Computed values

Calculations on SrLaAu3 (Cmcm) with r²SCAN yield a hyperbolic window width of 0.00 eV and a mean imaginary dielectric constant ε₂ due to interband transitions at wavelengths of 800 to 2500 nm of 32.